DFT results

Within RPBE, SiH<sub>4</sub>/(2×2)-O/Ru(0001) with a quarter monolayer of hcp-site O (coverage 0.99 per nm², reacted: split into SiH2 (on Ru) and 2 × H (on Ru), 2 Si-H bonds opened) is found to have a shortest bond from adsorbate Si to surface Ru of 2.35 Å.